With MGGAC, we obtain for CaLaAgCu in F-43m an electronic density of states near the Fermi level (within about 0.2 eV) of 0.750 states/eV per atom and a ⟨vF⟩ of 4.200 10⁵ m/s.
With DFT (PBEsol), we obtain for SnCoGd3 in Pm-3m an electronic density of states near the Fermi level (within about 0.2 eV) of 0.908 states/eV per atom, a spin polarization ratio near the Fermi energy of 9.95 %, a polycrystalline shear modulus in the Voigt-Reuss-Hill approximation of 29.98 GPa, a VRH-averaged elastic modulus E of 76.29 GPa, a stiffness matrix element C11 of 95.57 GPa and a stiffness matrix element C12 of 35.99 GPa.
Calculations on ScYC in P2/m (+2.4% uniaxial strain along [010], other dimensions held) with hybrid DFT (HSE06) yield an electronic density of states near the Fermi level (within about 0.2 eV) of 0.441 states/eV per atom, a strain energy of 6.392 meV/atom and a uniaxial stress (tension positive) of 4.238 GPa.
With EV93, we obtain for AlW5 in P4/mmm an electronic density of states near the Fermi level (within about 0.2 eV) of 0.957 states/eV per atom.